We ran EAM (force field) on a (100)-oriented surface of Au3Cu [I4/mmm] (thickness t = 9.9 Å) and found that its specific surface energy is 1.2 J/m^2.

When a (10-10)-oriented surface of LiYbCu2P2 [P-3m1] (thickness t = 6.8 Å) is calculated with r2SCAN, the specific surface energy is 1.6 J/m^2.

When the (10-10) surface of ZrPtSi [P-62m] (3.8 Å film) is calculated with PET-MAD-S 1.6+D3(BJ) (machine-learned potential), the specific surface energy is 2.5 J/m^2.

When a (100)-oriented surface of Ca2Ir2In [P4/mbm] (thickness t = 10.3 Å) is calculated with HSE12s (remark: doubtful: it includes the strain energy of another functional's geometry), the specific surface energy is 1.1 J/m^2.

We ran r2SCAN on the (110) surface of RuB2 [Pmmn] (9.7 Å film) and found that its specific surface energy is 2.2 J/m^2.

When the (101) surface of SrMnSb2 [P4/nmm] (4.1 Å film) is calculated with HSEsol (remark: not the ground state; doubtful: it includes the strain energy of another functional's geometry), the specific surface energy is 0.6 J/m^2.

When a (100)-oriented surface of NiAgIn2 [Imm2] (thickness t = 8.8 Å) is calculated with r2SCAN, the specific surface energy is 0.9 J/m^2.

We ran HSE06 on a (110)-oriented surface of Zr3Fe2Cu [P4/mmm] (thickness t = 4.4 Å) (remark: doubtful: it includes the strain energy of another functional's geometry) and found that its specific surface energy is 2.0 J/m^2.

We ran PET-OMat-S (machine-learned potential) on a (010)-oriented surface of TaSiC2 [Cm] (thickness t = 6.5 Å) and found that its specific surface energy is 1.7 J/m^2.

We ran EAM (force field) on a (0001)-oriented surface of Fe2Ni7 [P-31m] (thickness t = 18.1 Å) and found that its specific surface energy is 1.7 J/m^2.

When a (10-10)-oriented surface of RhNi2Te6 [P-31m] (thickness t = 5.8 Å) is calculated with r2SCAN, the specific surface energy is 0.7 J/m^2.

When a (010)-oriented surface of FeCoPt2 [Cm] (thickness t = 6.7 Å) is calculated with EAM (force field), the specific surface energy is 2.8 J/m^2.

When a (100)-oriented surface of LaCuAlSi2 [I-4m2] (thickness t = 4.1 Å) is calculated with HSE06 (remark: doubtful: it includes the strain energy of another functional's geometry), the specific surface energy is 1.2 J/m^2.

When a (010)-oriented surface of PdGaF6 [P-1] (thickness t = 7.5 Å) is calculated with HSE06 (remark: doubtful: it includes the strain energy of another functional's geometry), the specific surface energy is 0.4 J/m^2.

When a (101)-oriented surface of RhAuIn4 [P4/mmm] (thickness t = 11.1 Å) is calculated with HSEsol (remark: doubtful: it includes the strain energy of another functional's geometry), the specific surface energy is 0.9 J/m^2.

We ran LDA on a (100)-oriented surface of rutile germanium dioxide (thickness t = 4.4 Å) (remark: doubtful: it includes the strain energy of another functional's geometry) and found that its specific surface energy is 1.4 J/m^2.